Q: What does r2SCAN+rVV10 give for Cu4GeS4 (space group P2_1/c, No. 14)?
A: The energy of formation is -0.32 eV/atom.

Task: estimate the r2SCAN meta-GGA result for ZrCuCsS3 (space group Cmcm, No. 63).
Answer: energy of formation -1.50 eV/atom